DFT results

| Compound | Case | Theory | Remark | ¹⁷O quadrupole coupling C_Q (eQV_zz/h) [MHz] | ηQ |
|---|---|---|---|---|---|
| InGaZnO₄ in a low-density amorphous state at 5.24 g/cm³ | O atom (bonded to 1 In, 1 Ga and 1 Zn; 3.79 Å from the defect) at interstitial H (charge +1; as a hydroxyl; nearest metals Ga at 2.4 Å, Zn at 2.5 Å, Ga at 2.7 Å, Ga at 3.4 Å and Zn at 3.5 Å) | r2SCAN | such values missed their lab check; a learned potential made the glass | 5.74 | 0.65 |